Computed values

## YCuO3 (Pnma), Hf substituting for Y, 1 in 8
r2SCAN+D3(BJ)-ATM results
remark: doubtful: the moment doesn't fit the electron count, so bands are partly filled on this k-mesh
total spin moment per cell: 0.860 Bohr magnetons
maximum local spin moment: 0.089 Bohr magnetons

## wurtzite magnesium telluride, In_{Mg} center, 1 of 18 replaced
r²SCAN results
total spin moment per cell: 0.972 Bohr magnetons
maximum local spin moment: 0.227 Bohr magnetons

## germanium disulfide-II, neutral Hᵢ center, 30-site supercell
GGA-PBEsol results
total spin moment per cell: 1 Bohr magnetons
maximum local spin moment: 0.096 Bohr magnetons

## MgZn7O8 (Cm), neutral Zn vacancy (site 1 of 7), 32-atom cell
r²SCAN results
total spin moment per cell: 1.907 Bohr magnetons
maximum local spin moment: 0.414 Bohr magnetons

## h-tungsten trioxide (P6/mmm), Ag_{W} center, with 16.7% silver
GGA-PBEsol results
remark: doubtful: the moment doesn't fit the electron count, so bands are partly filled on this k-mesh
total spin moment per cell: 0.682 Bohr magnetons
maximum local spin moment: 0.062 Bohr magnetons

## Ca2CrTaO6 (C2/m), neutral Cr-on-Ca antisite, 40-atom cell
r2SCAN+rVV10 results
remark: not the ground state
total spin moment per cell: 16 Bohr magnetons
maximum local spin moment: 3.285 Bohr magnetons

## Mg₃Ga₂SnO₈ (Cm), Cu_{Mg} center (site 1 of 3), 1 of 6 replaced
GGA-PBEsol results
total spin moment per cell: 1 Bohr magnetons
maximum local spin moment: 0.617 Bohr magnetons

## magnesium selenate (MgSeO₄) (Pnma), Br_{O} center (site 3 of 3), 1 of 32 replaced
LDA results
total spin moment per cell: 1 Bohr magnetons
maximum local spin moment: 0.409 Bohr magnetons

## Na3TlI4 (Cmmm), Te substituting for I (next to 5 Na and 1 Tl), 6.25% Te
r²SCAN results
total spin moment per cell: 0.996 Bohr magnetons
maximum local spin moment: 0.313 Bohr magnetons

## CoNi2Cu2Al5 (P4mm), Zn substituting for Al (next to 6 Al, 4 Co and 4 Cu), 1 in 20
r²SCAN results
remark: doubtful
total spin moment per cell: 2.393 Bohr magnetons

## CuBS₂ (I4̄2d), Mn_{B} center, 1 of 8 replaced
r2SCAN+rVV10 results
total spin moment per cell: 4 Bohr magnetons
maximum local spin moment: 3.827 Bohr magnetons

## barium peroxide (BaO₂) (Cmce), neutral V_{Ba} center (site 2 of 2), 24-site supercell
TASK results
total spin moment per cell: 2 Bohr magnetons
maximum local spin moment: 0.242 Bohr magnetons